Computed values

1. O vacancy with added F near the amorphous HfO2/amorphous InGaZn4O7 interface, 0.9 Å from interface 2 on the amorphous InGaZn4O7 side: HISS (remark: one site in one model; shallow levels aren't counted) charge state stable throughout the band gap of amorphous InGaZn4O7 1 e
2. near-interface Sn_Zn in an a-Al2O3/a-InGaZn4O7 stack, 6.8 Å from interface 1 on the amorphous InGaZn4O7 side: DFT-HSE06 (remark: one site in one model; shallow levels aren't counted) charge state stable throughout the band gap of amorphous InGaZn4O7 2 e